Simulation summary

Within r2SCAN, Pb3SSeTe in P3m1 is found to have a lattice constant a of 4.404 Å, a lattice constant c of 10.78 Å, a density of 7.890 g/cm³ and a mean distance to the nearest neighbour of 3.075 Å. Within PBE+U, NaFeVO4 in Cmcm is found to have a lattice constant a of 5.773 Å, a lattice constant b of 8.905 Å and a lattice constant c of 6.980 Å.